First-principles data

crystal & space group & system & functional & remark & result \\
\hline
rock salt Al0.75Sc0.25N with Zr on 6.25% of the cation sites and compensating vacancies on 2.08% of the cation sites & - & stress-free, one quasi-random Al32Sc12Zr3N48 cell & r2SCAN+rVV10 & - & volume per cation site 18.76 Å³ \\
in-plane diffusion of F in the Σ3 (111)/[1$\bar{1}$0] symmetric tilt GB of BCC Mo & - & - & RPBE & the same calculation in r2SCAN missed its lab check & segregation energy from its most stable site in bulk Mo (negative if bound) -2.07 eV \\
polar Pca2₁ Hf$_{0.5}$Zr$_{0.5}$O$_2$ containing In on 18.8% of cation sites together with compensating O-site vacancies on 4.69% of O sites & - & stress-free, one quasi-random Hf13Zr13In6O61 cell, single domain, axis 1 the long one and 3 along the polarization as counted from fluorite & HSE06 & not checked against measurements; the polar phase is strongly distorted; a more distorted form of the stress-free polar phase is lower & elastic constant C11 334 GPa; elastic constant C22 389 GPa; elastic constant C33 374 GPa; elastic constant C23 129 GPa; elastic constant C13 98 GPa; elastic constant C12 129 GPa \\
titanium(III) nitride & Fm$\bar{3}$m & Cu in solid solution, rich limits set by the pure elements or spontaneous vacancies, ignoring other compounds & PBEsol on r2SCAN geometries & not checked against measurements & equilibrium activation energy of diffusion as an interstitial, from its most stable site (Ti-rich) 5.50 eV; equilibrium activation energy of diffusion as an interstitial, from its most stable site (N-rich) 7.68 eV \\
cadmium(II) selenide & P6$_3$mc & inversion boundary (IDB* model) with (10$\bar{1}$0) boundary plane, after sliding sideways from the ideal structure & PBEsol on r2SCAN geometries & not checked against measurements & fault energy 93.2 mJ/m² \\
molecular O$_2$ interstitial defect in amorphous GaZnO (Ga/Zn = 1/5) & - & mean over sites beside voids & HSE06 (relaxed in HSE06) & a learned potential made the glass; not checked against measurements, and a related check on crystals missed & transition level below conduction band (0/-2) 0.87 eV; transition level below conduction band (-1/-2) 0.70 eV \\
surface reaction CH$_3$CO* + O* ⟶ CH$_2$CO* + OH* on the Ru(10$\bar{1}$5) slab & - & - & rev-vdW-DF2 & not checked against measurements & reaction energy (each species adsorbed separately) 0.12 eV \\
amorphous In-Ga oxide (In:Ga = 1:2) & - & O atom (bonded to 1 In and 2 Ga; 3.96 Å from the defect) at interstitial H (charge -1; as a hydroxyl; nearest metals Ga at 2.3 Å, Ga at 2.6 Å, Ga at 2.7 Å, In at 2.8 Å and Ga at 3.1 Å) & r2SCAN & not checked against measurements; a learned potential made the glass; metals trap two of the electrons, and in HSE06 such forms are almost never as stable as charge +1; includes a lasting rearrangement of the glass; without the cell's charged background, about 0.2 eV higher per unit of positive charge; with the core hole its sign may differ & initial-state O 1s binding-energy shift (relative to its element's mean in the defect-free film) 0.19 eV; initial-state O 1s binding-energy shift (relative to the same atom without the defect) -0.20 eV \\
a shorted capacitor of tetragonal (P4mm) BaTiO3 (001) between RuO2-ended SrRuO3(001) electrodes & - & 17 cation planes thick, ending in BaO, cubic perovskite SrRuO3 strained to fit the film, abrupt single-domain model, with Sr in place of all the outermost cations at its top interface & r2SCAN+rVV10 & not checked against measurements; sensitive to spin & difference between the polarities in the two interfaces' mean electron barrier (polarized up minus down) -0.03 eV \\
amorphous InGaZnO4 with 6.9 OH per nm² & - & surface O atom (bonded to 2 Zn, and to Al of the adsorbate; 0.2 Å below the adsorbate-free surface's top heavy atom) beside the adsorbed product of the step O-AlCl2* + H2O → O-AlCl(OH)* + HCl (earlier: AlCl3 monomer binds at O-H and loses Cl as HCl), coverage 0.86 per nm² & PBEsol ΔSCF on r2SCAN+rVV10 geometries & its lab check passed, but had no case like this; one small patch, and a learned potential made the glass; the surface is metastable, as it has a lower form; the product may have lower forms & core-level O 1s binding energy (from the vacuum level of the adsorbate-free surface, calibrated to one measured line) 534.91 eV; core-level O 1s binding-energy shift (relative to the substrate's own line) 0.26 eV \\
amorphous In-Ga-Zn-O (In:Ga:Zn = 1:2:1) & - & Zn atom (bonded to 4 O; 3.31 Å from the defect) at interstitial H (charge -1; as a hydroxyl; nearest metals Zn at 2.3 Å, Ga at 2.4 Å, Zn at 2.9 Å, In at 2.9 Å and Ga at 3.0 Å) & LAK on r2SCAN geometries & such values missed their lab check; a learned potential made the glass; metals trap two of the electrons, and in HSE06 such forms are almost never as stable as charge +1; includes a lasting rearrangement of the glass & quadrupole coupling C_Q of ⁶⁷Zn 30.6 MHz \\
Si substituting for Mo at the coincidence interface of tetragonal MoSi2(110) with Ti(0001) & - & most stable site, one antisite atom per 0.71 nm², matched at 4:9 surface cells, rotated by 0.1°, Ti strained by 2.8% and 2.5% & r2SCAN & an idealized interface, with no sites tried inside the Ti & shortest Si-Si distance from the antisite atom 2.33 Å; shortest Si-Ti distance from the antisite atom 2.48 Å; shortest Si-Mo distance from the antisite atom 2.81 Å; Voronoi volume of the Si antisite atom 14.5 Å³ \\
zirconium(IV) oxide & P4$_2$/nmc & $\mathrm{Ag_{i}}$ & r2SCAN with HSE06 band edges & a lower state may be missing; a charge may not be stable; such peaks were too low in GaN & emission peak if radiative (electron capture at charge +2) 3.10 eV \\
hydrogen-containing amorphous carbon (36 at.% H, cell formula C$_{96}$H$_{54}$) & - & one HCl molecule, at one cell's bottleneck, in a ring of 24 C atoms, centred 1.65 Å from the nearest atom of the undisturbed glass, closest contact H to C 1.62 Å & transition-state theory on r2SCAN+rVV10 & not checked against measurements; the glass is a bond-switching model; may hold only below about 10^4 Pa; for the intact gas, which may also react with the glass; a lower path may be missing; uncertain by an order of magnitude or more; a real film may be far more permeable & log10 of the permeability in mol/(m s Pa) (that cell's, dilute gas, 25 °C) -44.6 \\
amorphous In-Ga-Zn-O (In:Ga:Zn = 2:2:1) & - & O atom (bonded to 2 In and 1 Ga; 3.26 Å from the defect) at interstitial H (charge +1; as a hydroxyl; nearest metals In at 2.3 Å, Ga at 2.6 Å, In at 2.6 Å, In at 2.7 Å and Ga at 2.9 Å) & HSE06 on r2SCAN geometries & such values missed their lab check; a learned potential made the glass & quadrupole coupling C_Q of ¹⁷O 5.84 MHz \\
bare NiSi (010) substrate (Pnma axes, b < a, c) & - & surface Ni atom (bonded to H and 4 Si, and to Al of the adsorbate; 0.2 Å above the adsorbate-free surface's top heavy atom) beside intact adsorbed AlH3(NMe3), coverage 0.89 per nm² & r2SCAN on r2SCAN+rVV10 geometries & the thin slab distorts; the surface is metastable, as it has a lower form; at best metastable, as a reacted form is lower & Bader charge of Ni (ground state) -0.61 e; Bader charge of Ni (with the core hole, counting its charge) -0.17 e \\
amorphous In-Ga-Zn-O (In:Ga:Zn = 1:1:4) & - & O atom (bonded to 1 In and 3 Zn; 3.46 Å from the defect) at an O vacancy (charge 0; the missing O was bonded to 1 Ga and 2 Zn; nearest metals Zn at 1.5 Å, Ga at 1.6 Å, Zn at 1.8 Å, Zn at 3.4 Å and In at 3.6 Å) & HSE06 on r2SCAN geometries & such values missed their lab check; a learned potential made the glass & quadrupole coupling C_Q of ¹⁷O 2.46 MHz \\
regular Si-O bond near the interface of SiO2 on GaN(1-100) & - & 1.3 Å into the amorphous SiO2 from interface 1, total charge 0, reaction: Si-O + H2 → Si-H + H-O & HISS & one path at one site in one model; not checked against measurements & energy of the initial state relative to the neutral site alone and H2 in the gas 0.19 eV; energy of the transition state relative to the neutral site alone and H2 in the gas 3.31 eV; energy of the final state relative to the neutral site alone and H2 in the gas 1.76 eV \\
the gas-phase dissociation CH3CF2CH3 → CH3CF2CH2 + H & - & parent molecule: 2,2-difluoropropane & CCSD(T)//ωB97X-D3(BJ) & not checked against measurements & bond dissociation energy at 0 K 4.45 eV \\
silanol-terminated SiO$_2$ (α-cristobalite, (101) face) with 4.9 single ≡Si–OH sites per nm² & - & Si atom (in Cl2HOSi; bonded to O and 2 Cl, and to O of the surface) of the adsorbed product of the step O-SiCl3* + H2O → O-SiCl2(OH)* + HCl (earlier: SiCl4 binds at O-H and loses Cl as HCl), coverage 0.61 per nm² & r2SCAN on r2SCAN+rVV10 geometries & the product may have lower forms & Bader charge of Si (ground state) 3.09 e; Bader charge of Si (with the core hole, counting its charge) 2.96 e; adsorbate's gain of Bader electrons with the core hole (which overstates the charge transfer) 0.23 \\
electron attachment to an isolated RhO(OH) molecule with dissociation into neutral RhO and the OH⁻ anion & - & - & B2GP-PLYP-D3(BJ)//ωB97X-D3(BJ) & not checked against measurements & thermochemical threshold energy at 0 K 1.32 eV \\
MgO (rock salt) & - & (001) film at 0% biaxial strain, space group Fm-3m & r2SCAN+rVV10 & not checked against measurements & strain energy relative to the stress-free cell 0.2 meV per formula unit; mean in-plane stress (positive if tensile) 0.0 GPa \\
second intermediate in the aqueous cleavage of the Ga-O bond of Ga(OH)2(H2O)-OGa(OH)2(H2O) (a cluster model of Ga2O3) by oxalic acid & - & 3 further explicit waters, etchant at 1 mol/L, a path on which the metal first binds the new group; at this point: with the bond whole and a new group other than water on the metal & ωB97M-V/SMD//B3LYP-D4 & - & Ga-O Wiberg bond order (bond to the leaving group) 0.44; intrinsic atomic orbital charge on the central Ga 1.31 e; intrinsic atomic orbital charge on the leaving O -0.82 e \\
SiCl$_2$F$_2$ on CsCl-type RuSi(110) terminated by both Ru and Si & - & - & optB88-vdW//rev-vdW-DF2 & the same calculation in rev-vdW-DF2 missed its lab check on binding energies & harmonic free energy of adsorption at 10 Pa (200 °C) 0.78 eV; harmonic free energy of adsorption at 10 Pa (300 °C) 1.01 eV; harmonic free energy of adsorption at 10 Pa (400 °C) 1.24 eV \\
Sc-doped polar orthorhombic (Pca2_1) ZrO$_2$ with Sc on 6.25% of cation sites, compensating vacancies on 1.56% and uncompensated vacancies on 1.56% of the O sites & - & stress-free, one quasi-random Zr30Sc2O62 cell, lowest unconstrained path found for polarization reversal in 32 formula units & LDA & not checked against measurements; a path that begins at a vacancy wasn't tried & switching barrier 30.2 meV per formula unit \\
I-covered tetragonal WSi$_2$(112) surface with Si termination (atomic I adlayer) & - & 1.24 nm² cell & rev-vdW-DF2 & the surface itself rearranges & work function (8.0 per nm²) 4.88 eV; mean Bader charge per adsorbate (8.0 per nm²) -0.35 e; work function (8.8 per nm²) 4.85 eV; mean Bader charge per adsorbate (8.8 per nm²) -0.32 e; work function (9.6 per nm²) 4.68 eV; mean Bader charge per adsorbate (9.6 per nm²) -0.32 e \\
Si$_4$O$_5$N$_2$ film on the Si(001) substrate & - & model's 15 Si atoms bonded to three O and one N in the amorphous Si4O5N2 in a stack & PBEsol on HSE06 geometries & atoms' shifts narrowly missed their lab check; one small model of the interface; the frozen core made Si's shifts 12% too large in test molecules; includes this model's interface dipole & mean initial-state Si 2p binding-energy shift (relative to the mean line inside the Si) 1.46 eV; lowest initial-state Si 2p binding-energy shift (relative to the mean line inside the Si) 1.10 eV; highest initial-state Si 2p binding-energy shift (relative to the mean line inside the Si) 2.07 eV \\
an O vacancy with added S near the interface of amorphous Al2O3 on amorphous InGaZnO4 & - & 1.5 Å into the amorphous InGaZnO4 from interface 1 & HSE06 & one site in one model; one charge is only metastable; the glass itself may hold the carrier; this method missed its lab check & transition level above valence band of amorphous InGaZnO4 (+2/+1) 2.64 eV \\
polar Pca2₁ Hf$_{0.5}$Zr$_{0.5}$O$_2$ containing Al on 6.25% of cation sites together with compensating O-site vacancies on 1.56% of O sites & - & stress-free, one quasi-random Hf15Zr15Al2O63 cell, single domain, axis 1 the long one and 3 along the polarization as counted from fluorite & r2SCAN & not checked against measurements & elastic constant C11 308 GPa; elastic constant C22 389 GPa; elastic constant C33 397 GPa; elastic constant C23 132 GPa; elastic constant C13 92 GPa; elastic constant C12 121 GPa \\
Fe-doped antipolar orthorhombic Pbca HfO$_2$ with 18.8% Fe on the cation sites and 4.69% charge-compensating O vacancies on the O sites & - & stress-free, one quasi-random Hf26Fe6O61 cell & HSE06 on r2SCAN+rVV10 geometries & not checked against measurements & energy relative to the polar Pca21 phase -4.3 meV per formula unit \\
Ce-doped polar orthorhombic HfO$_2$ (Pca2₁) with Ce on 25% of cation sites & - & stress-free, one quasi-random Hf24Ce8O64 cell & HSE06 & not checked against measurements & Hill bulk modulus 209 GPa; Hill shear modulus 96 GPa \\
electron attachment to an isolated SiH$_2$(NiPr$_2$) molecule with dissociation into neutral SiH$_2$ and the NiPr$_2$⁻ anion & - & - & B2GP-PLYP-D3(BJ)//ωB97X-D3(BJ) & not checked against measurements & thermochemical threshold energy at 0 K 2.26 eV \\